| Formula | System | Functional | Remark | Energy of the transition state less that on the clean surface, both relative to the gas [eV] |
|---|---|---|---|---|
| reaction CH3OH* → CH3* + OH* on Ru(0001) precovered with 1.3 hfac per nm² | 1.59 nm² cell, hfac: hexafluoroacetylacetonate | optB88-vdW//rev-vdW-DF2 | the same calculation in rev-vdW-DF2 missed its lab check on clean surfaces' barriers; the barrier may be too high, as the path starts above the reactants' lowest state; the clean surface's cell may differ in width | -0.10 |
| reaction Ir(MeCp)(cod)* + O* → Ir(cyclo[C(CH2)CHCHCHCH])(cod)* + OH* on Ir(111) precovered with 5.0 O per nm² | 1.61 nm² cell, cod: 1,5-cyclooctadiene | RPBE//rev-vdW-DF2 | the clean surface's cell may differ in width | 0.06 |
| the reaction Rh(MeCp)(chd)* → Rh(MeCp)* + chd* on Rh(211) precovered with 1.7 (MeCp) per nm² | 1.78 nm² cell, chd: 1,3-cyclohexadiene | optB88-vdW//rev-vdW-DF2 | the same calculation in rev-vdW-DF2 missed its lab check on clean surfaces' barriers; the layer has a lower arrangement that the search missed; DFT didn't follow the whole path; the clean surface's value is doubtful; it binds differently on the clean surface | 1.79 |
| surface reaction SiH$_{3}$N(CH$_{3}$)$_{2}$* → SiH$_{2}$N(CH$_{3}$)$_{2}$* + H* on silicon-terminated tetragonal MoSi$_{2}$(112) precovered with 4.0 N(CH$_{3}$)$_{2}$/nm² | A = 1.24 nm² | r2SCAN+rVV10//rev-vdW-DF2 | the same calculation in rev-vdW-DF2 missed its lab check on clean surfaces' barriers; the surface itself rearranges; it binds differently on the clean surface | 1.62 |